Formula, Case, Theory, Remark, Result
"InGaZnO₄ (amorphous, low density, 4.75 g/cm³)", "H atom (neighbours Zn at 1.65 Å (which has 3 O), In at 2.08 Å (5 O); nearest O at 2.48 and 2.62 Å) at interstitial H (charge 0; as H on metal; nearest metals Zn at 1.6 Å, In at 2.1 Å, Zn at 3.2 Å, In at 3.5 Å and Ga at 3.6 Å)", LAK on r²SCAN geometries, a learned potential made the glass; the structure isn't a minimum in HSE06; this form is never the stable one in HSE06, net s spin on the atom (in its PAW sphere) 0.145 electrons
a-GaZnO (Ga:Zn = 5:1), "Ga atom (neighbours O at 1.80, 1.84, 1.85 and 1.88 Å; nearest metal Ga at 3.09 Å; 4.49 Å from the defect) at an O vacancy holding one H (charge 0; as H on metal; the missing O was bonded to 3 Ga; nearest metals Ga at 1.7 Å, Ga at 1.9 Å, Ga at 2.1 Å, Ga at 3.4 Å and Ga at 3.5 Å)", HSE06 on r²SCAN geometries, a learned potential made the glass; it may ionize in a larger cell; this form is never the stable one in HSE06, net s spin on the atom (in its PAW sphere) 0.010 electrons; net p spin on the atom (in its PAW sphere) 0.007 electrons; net d spin on the atom (in its PAW sphere) 0.001 electrons